Calculated properties

Formula; Functional; Remark; Result
amorphous (Al₂O₃)₀.₂₉₉(HfO₂)₀.₃₅₁(TiO₂)₀.₃₅₁; r2SCAN with HSE06's shift; a learned potential made the glass; "calculated optical band gap (Tauc) 4.226 eV; refractive index (633 nm) 2.007"
amorphous Ge33Se59Te8; r2SCAN+rVV10; a learned potential made the glass; "harmonic c_V at 500 K 0.302 J g⁻¹ K⁻¹; harmonic c_V at 600 K 0.304 J g⁻¹ K⁻¹"